DFT results

R-3m AgInO2(01-12) on P42/mnm SnO2(110) by r2SCAN+rVV10 with HSE06 band edges => band offset VBM(AgInO₂) − VBM(SnO₂) 1.20 eV, band offset CBM(AgInO₂) − CBM(SnO₂) -0.0396 eV
Ca₂Ge(100)/Ca₂Si(100) heterojunction, fit 2 by r2SCAN+rVV10 with HSE06 band edges => band offset VBM(Ca₂Ge) − VBM(Ca₂Si) 0.106 eV, band offset CBM(Ca₂Ge) − CBM(Ca₂Si) 0.124 eV
RbCaF₃(100)/Ba₂PdF₆(100) heterojunction by r2SCAN+rVV10 with HSE06 band edges => band offset VBM(RbCaF₃) − VBM(Ba₂PdF₆) -3.30 eV, band offset CBM(RbCaF₃) − CBM(Ba₂PdF₆) 1.39 eV
SrNb₂O₆(010)/rhombohedral BaTiO₃(112̄0) heterojunction by r2SCAN+rVV10 with HSE06 band edges => band offset VBM(SrNb₂O₆) − VBM(BaTiO₃) -0.602 eV, band offset CBM(SrNb₂O₆) − CBM(BaTiO₃) 0.242 eV